Calculated properties

formula & symmetry & case & method & remark & result \\
\hline
N2 on the Al/Cu-terminated (101) facet of the θ phase of CuAl2 & - & - & r²SCAN+rVV10//rev-vdW-DF2 & the same calculation in rev-vdW-DF2 missed its lab check & ΔE_ads (negative for stable adsorption) -0.08 eV; formation energy with NH3(g) and H2(g) as reference states 1.90 eV \\
Ni in place of one Si atom 2.3 Å below the Mo/Si-terminated tetragonal MoSi2(110) surface & - & - & r²SCAN+rVV10 on rescaled rev-vdW-DF2 geometries & the same calculation in rev-vdW-DF2 missed its lab check on pure metals & substitutional formation energy referenced to ferromagnetic solid Ni and to solid Si 1.73 eV; segregation energy relative to the equivalent site 4.5 Å below the surface (negative if this site is favored) -0.25 eV \\
HBr on α-quartz SiO2(0001) with 9.7 F per nm² & - & adsorbed without dissociation, 0.70/nm² & r²SCAN+rVV10 & - & Bader charge on the adsorbate (net, positive for electron loss) 0.03 e; adsorption-induced vacuum level shift 0.02 eV \\
a-InGaZnO (In:Ga:Zn = 4:2:3) & - & Ga atom (bonded to 4 O; 2.44 Å from the defect) at an O vacancy with one H 2.2 Å away (charge -1; as H on metal; the missing O was bonded to 2 In and 2 Ga; the metals nearest to the vacant site are In at 1.5 Å, Zn at 1.7 Å, In at 2.3 Å, Ga at 2.8 Å and Ga at 3.7 Å) & DFT-r2SCAN & such values missed their lab check; a learned potential made the glass; metals trap two of the electrons, and in HSE06 such forms are almost never as stable as charge +1 & ⁷¹Ga quadrupole coupling constant (C_Q) 19.6 MHz; EFG asymmetry parameter η 0.25 \\
a free-standing (010) film of 6 cation layers cut from polar orthorhombic (Pca21) HfO2 & - & polar axis c, 2×1 cell, bare, doped with 2 N for O and 1 O vacancy per 53 Å² cell, dopants in the second cation layer at the face with the higher vacuum level before doping & r²SCAN+rVV10 & not checked against measurements & bond-vector change averaged over bonds far from the dopants 0.10 angstrom \\
Si0.5Ge0.5(100) with all dimers as OH–Si–Ge–H, alternating in orientation along the row & - & Cl atom (bonded to Si of the surface) of reacted ClF3 (split into Cl (on Si) and 3 × F (on Si)), adsorbed at an areal density of 0.82/nm² & PBEsol ΔSCF on r²SCAN+rVV10 geometries & one random arrangement of the alloy; other products may be lower & BE(Cl 2p3/2) relative to E_vac of the surface prior to adsorption (single-line experimental calibration) 204.35 eV \\
non-crystalline Ga-Zn oxide of metal composition Ga:Zn = 1:1 & - & Ga atom (bonded to 4 O; 3.20 Å from the defect) at interstitial H (charge +1; as a hydroxyl; nearest metals Ga at 2.4 Å, Zn at 2.6 Å, Zn at 2.9 Å, Ga at 3.2 Å and Zn at 3.2 Å) & HSE06 on r²SCAN geometries & such values missed their lab check; a learned potential made the glass; includes a lasting rearrangement of the glass & ⁷¹Ga quadrupole coupling constant (C_Q) 18.0 MHz \\
aluminium nitride & - & Ga(Al)-Ti(Al) complex, charge 0, spin 1/2, about C1 symmetry, nucleus: N with 2 Al at 1.87 Å, 1 Ga at 1.93 Å and 1 Ti at 2.05 Å, 2.05 Å from the atom with the most spin & DFT-HSE06 & - & nitrogen-14 hyperfine interaction tensor eigenvalue closest to zero -1.45 MHz; ¹⁴N principal hyperfine coupling constant (middle by magnitude) -4.10 MHz; A(¹⁴N) principal value (largest in magnitude) -4.56 MHz; core spin-polarisation contribution to the ¹⁴N Fermi contact term -0.04 MHz \\
reaction Rh(EtCp)(chd)* + O* → Rh(cyclo[CH2CHCHCHCHCH])(EtCp)* + OH* on Rh(100) & - & chd: 1,3-cyclohexadiene & optB88-vdW//rev-vdW-DF2 & the same calculation in rev-vdW-DF2 missed its lab check & activation energy Ea (reference: reactants adsorbed separately) 1.49 eV \\
non-crystalline Ga-Zn oxide of metal composition Ga:Zn = 5:1 & - & O atom (bonded to 3 Ga at 1.82 to 1.99 Å), melt-quench model no. 6, without defects & DFT-r2SCAN & such values missed their lab check; a learned potential made the glass; the sign means little, as η is near 1 & ¹⁷O QCC (C_Q) 4.24 MHz; EFG asymmetry parameter η 0.99 \\
bixbyite In2O3 & Ia-3 & N on O's site next to N on O's site, charge +2, spin 1, about C2 symmetry, nucleus: N with 1 N at 1.29 Å and 3 In at 2.25 to 2.47 Å, part of the defect and with the most spin, mean of 2 alike & DFT-HSE06 & - & integrated p spin density inside the atomic PAW sphere 0.531 electrons \\
the reaction NbCp(CO)4(g) + 10/3 SiH2I2(g) → NbSi2(s) + 5/3 CH3CCH(g) + 4/3 SiI2(g) + 4 CO(g) + 1/2 H2(g) + 4 HI(g) & - & - & optB88-vdW//rev-vdW-DF2 & this method missed its lab check, putting depositions too far uphill & ΔE_rxn (electronic) 8.78 eV; free energy change of the reaction at 200 °C, 1 bar of each gas 3.45 eV; free energy change of the reaction at 300 °C, 1 bar of each gas 2.44 eV; free energy change of the reaction at 400 °C, 1 bar of each gas 1.43 eV \\
the aqueous oxidation of the Ge-Si bond of Ge(SiH3)2(OH)-SiH3 (a cluster model of SiGe) by peracetic acid with HF & - & 3 further explicit waters, etchant at 1 mol/L, its parts already together, one-step oxidation & B3LYP-D4/C-PCM & this method missed its lab check; ωB97M-V's barriers for Ge and SiGe are far above those from measured etch rates & free energy difference at 25 °C between the two points that fix the ωB97M-V barrier (upper minus lower) 56.5 kJ mol⁻¹ \\
underdense amorphous InGaZnO4 of density 5.24 g/cm³ & - & O atom (bonded to 1 In, 1 Ga and 2 Zn; 3.43 Å from the defect) at interstitial H (charge +1; as a hydroxyl; nearest metals Ga at 2.4 Å, In at 2.6 Å, Zn at 2.7 Å, Ga at 2.9 Å and Zn at 3.4 Å) & DFT-r2SCAN & such values missed their lab check; a learned potential made the glass & ¹⁷O QCC (C_Q) -3.37 MHz; EFG asymmetry parameter η 0.69 \\
bilayer of ZrSSe (S-Zr-Se from the bottom) on ZrSSe (Se-Zr-S from the bottom) in AcB BcA stacking & - & stacking sequence read from the bottom up, capital letters denote anions & rev-vdW-DF2 & not checked against measurements; sensitive to the choice of valence shells & energy relative to AcB CaB stacking 60.22 meV per unit cell; interlayer distance between facing atomic planes 3.449 angstrom \\
clean GaAs(001)-c(4×4)α surface & - & reaction In(CH3)3(g) → In(CH3)2* + CH3* (dissociative adsorption; In(CH3)2 goes to the As atom and CH3 to the Ga atom) at the two atoms of one dimer (bare Ga and bare As), for the centre dimer of a block in a cell of 1.28 nm² & rev-vdW-DF2//r²SCAN+rVV10 & not checked against measurements & energy of adsorption before reaction, with negative values for bound states -0.50 eV \\